With SevenNet-l3i5 (machine-learned potential), we obtain for hexagonal Y₆GaSn₂ [P6̄2m] (remark: without LO-TO splitting) a highest-frequency Γ mode without LO–TO splitting of 171 cm-1.
Calculations on the In_Sn defect in triclinic TiSnSe₄ [P1̄] (1 out of 4) with HSE06+D3(BJ) (remark: doubtful: it includes the strain energy of another functional's geometry) yield an energy of substitution of 0.36 eV.